Computed values

- clean surface of amorphous HfO<sub>2</sub>, etch step *HfBr + HBr(g) → *HfBr-Br + H (on 1 O) (HBr splitting its H-Br bond; once the site has reacted with 1 HBr), lateral cell area of 1.19 nm²: rev-vdW-DF2//r2SCAN+rVV10 (remark: not checked against measurements; one patch of a glass that a learned potential made; the product is barely a minimum) reaction energy (from the separated reactants to the product) 0.17 eV